With r²SCAN+U, we obtain for GaVO₃ [P6₃/mmc] (remark: the magnetic order is undecided) a largest atomic magnetic moment of 1.62 μB, a magnetization of 0.45 T and a min(E_non-FM) − EFM of 0.0 meV per magnetic atom.

With r2SCAN, we obtain for Ca₃Ga₃Al [Imm2] a bulk elastic modulus of 36 GPa.

With r2SCAN, we obtain for Y2SeS2 [Pnma] an E_f of -2.31 eV per atom.

With r2SCAN, we obtain for the HfIrSn (20-21) surface [P-62m] an E_surf of 1.52 J/m^2.

With r²SCAN+rVV10, averaged at 300 K, we obtain for AgZn2InTe4 [I-42m] an avg. mh* of 0.48 mₑ.

Calculations on Ag₂Te₂S [C2/m] with r²SCAN+rVV10 yield a mass density of 6.25 g/cc, an E_compound − E_competing phases of 72 meV atom⁻¹, a cohesive energy of 2.88 eV per atom and a density of states at the Fermi level of 0.38 per eV per atom.

Calculations on InAlN₂ [P3m1] with r2SCAN yield an E_f of -0.74 eV per atom.

With strained cells' stresses (r²SCAN), we obtain for half-Heusler ScRhTe (temperature: 600, bands: hse06, carriers: holes, doping: 19) a longitudinal elastic stiffness given to AMSET of 190 GPa.

With r²SCAN+rVV10, we obtain for ZrSeS [P-3m1] (temperature: 300) a lattice thermal conductivity along the most conductive direction at 300 K (dispersion-corrected r2SCAN) of 12.7 W m⁻¹ K⁻¹, a κL (avg., isotopically pure, 300 K, r2SCAN-BTE) of 9.12 W m⁻¹ K⁻¹, a fractional four-phonon contribution to the inverse lifetime of heat-carrying phonons at 300 K from Boltzmann transport theory at the r2SCAN level of 6.3 %, a cutoff MFP giving half of the total lattice thermal conductivity at 300 K by the BTE with the r2SCAN meta-GGA of 65.9 nm, a phononic thermal conductivity κph parallel to the crystallographic a axis at 300 K from the BTE at the r2SCAN level of 12.70 W m⁻¹ K⁻¹ and a κ_lat,b (300 K, BTE, r2SCAN) of 12.70 W m⁻¹ K⁻¹.

Calculations on SrSn₂P₂ [R-3m] (temperature: 300, mass of: P, mass: 75.0) with Boltzmann equation in r²SCAN, with P's mass set to 75 yield a r²SCAN BTE mode-averaged phonon linewidth normalized by frequency at 300 K with mass substitution on one element of 1.14 %, a coherence fraction κC/(κP + κC) at 300 K from r2SCAN BTE calculations with one element's mass modified of 3.02 %, a four-phonon scattering fraction for heat-carrying modes at 300 K from the Boltzmann transport equation with r2SCAN and an altered atomic mass for one element of 7.7 % and a phonon mean free path at 50% cumulative lattice thermal conductivity at 300 K (BTE, r2SCAN, one element's mass changed) of 19.2 nm.

Calculations on Ba₃Nb₄O₁₂ [Im-3m] with HSE06 yield a theoretical bandgap energy of 0.00 eV.

With Eliashberg theory (on r²SCAN's linear response, with PBEsol's spin-orbit correction), we obtain for ThRhSi₃ [I4mm] a linear specific heat coefficient γel (r2SCAN, incl. any SOC correction) of 5.15 mJ/(mol K²), an anisotropic Eliashberg Tc with the r2SCAN functional (incl. SOC correction, if any) of 0.6 K, a λe-ph of 0.43, a superconducting critical temperature Tc (isotropic Migdal–Eliashberg, r2SCAN, with any spin–orbit coupling correction) of 0.6 K, a clean-limit London penetration depth (r2SCAN, with any spin-orbit correction) of 60 nm and a ξ_clean (r²SCAN, incl. spin-orbit coupling correction, if any) of 982 nm.

With r²SCAN+rVV10, we obtain for Nb₅Mo [P4/mmm] a G-modulus of 40 GPa and an elastic modulus of 111 GPa.

Calculations on the (110) surface of VRh [Cmmm] with r2SCAN yield an E_surf of 2.43 J/m^2.

Calculations on Sc₃IrAg₂ [P-3m1] (spin-orbit: if heavy) with Ziman's formula (on r²SCAN's electron-phonon coupling, with PBEsol's spin-orbit correction) yield a temperature coefficient of resistivity (TCR) due to electron-phonon scattering at 300 K of 0.354 % per K.

With r2SCAN, we obtain for Er₄GeTe₃ [Cmmm] a bulk elastic modulus of 68 GPa.

Calculations on Rb4HfO4 [P-1] with r2SCAN yield a bulk elastic modulus of 34 GPa.

Calculations on In₄Sb₂Se₉ [P-3c1] with HSE06 yield a net spin moment of 0.00 μ_B/atom.

With r²SCAN+rVV10, we obtain for Cs₂NaNbSe₄ [Fddd] a net spin moment of 0.00 μ_B/atom.

Calculations on LiNbO3-type ZnTiO₃ with r2SCAN yield a phononic thermal conductivity κph parallel to the crystallographic a axis at 300 K from the BTE at the r2SCAN level of 5.14 W m⁻¹ K⁻¹, a κ_lat,b (300 K, BTE, r2SCAN) of 5.14 W m⁻¹ K⁻¹, a c-axis lattice thermal conductivity at 300 K from the Boltzmann transport equation with r2SCAN of 5.67 W m⁻¹ K⁻¹, a cutoff MFP giving half of the total lattice thermal conductivity at 300 K by the BTE with the r2SCAN meta-GGA of 34.5 nm, a κL (avg., isotopically pure, 300 K, r2SCAN-BTE) of 5.36 W m⁻¹ K⁻¹ and a fractional four-phonon contribution to the inverse lifetime of heat-carrying phonons at 300 K from Boltzmann transport theory at the r2SCAN level of 11.0 %.

With r2SCAN, we obtain for the TiGaAl₂ (1 0 1) surface [I4/mmm] a workfunction of 4.52 eV.

With r²SCAN, harmonic, we obtain for rocksalt ThSe a lowest zone-center optical phonon frequency from r2SCAN (imaginary modes shown as negative) of 185 cm⁻¹, a highest Γ-point phonon frequency without LO-TO splitting (r2SCAN) of 185 cm⁻¹, a minimum r2SCAN phonon frequency at cell-doubling zone-boundary points (negative if imaginary) of -38 cm⁻¹, a frequency of the most unstable phonon mode from r2SCAN (negative, or 0 if all modes are stable) of -38 cm⁻¹ and a r²SCAN maximum phonon frequency ω_max of 191 cm⁻¹.

Calculations on TmPdAl [Pnma] with r²SCAN with the coupling to phonons yield a linear specific heat coefficient γel (r2SCAN, incl. any SOC correction) of 3.61 mJ/(mol K²).

With HSE06, we obtain for chalcopyrite CdSnP₂ [I-42d] an atomic volume of 25.5 Å^3/atom.